Crystal	Space group	Functional	Result
RuMo₅Cs₃Sb₃Se₃	Amm2	r2SCAN+rVV10	crystal density 5.33 g/cm3; formation energy ΔEcp relative to the most competing phases 109 meV/atom; cohesive energy of the solid 4.22 eV per atom
Pt₄₂Ni₅Ca	P-3m1	DFT-r2SCAN	largest atom-resolved magnetic moment 1.27 Bohr magnetons; volume magnetization μ0M 0.26 T; absolute spin polarisation at the Fermi level 22 %; ferromagnetic stabilization energy relative to the lowest competing magnetic order 17 meV per magnetic atom